With r2SCAN+D3(BJ), we obtain for Mo3S5Se in #156 (remark: without LO-TO splitting) a top optical phonon of 472 cm⁻¹.

Calculations on Li3TaSSe3 in #160 with DFT-r2SCAN (remark: without LO-TO splitting) yield a top optical phonon of 450 cm⁻¹.

Calculations on MgBeGe2P4 in #82 (-2% biaxial strain in the (110) plane) with DFT-PBEsol (remark: without LO-TO splitting) yield a top optical phonon of 552 cm⁻¹.

Calculations on ScNbO4 in Cmc21 with DFT-PBEsol (remark: without LO-TO splitting) yield a top optical phonon of 941 cm⁻¹.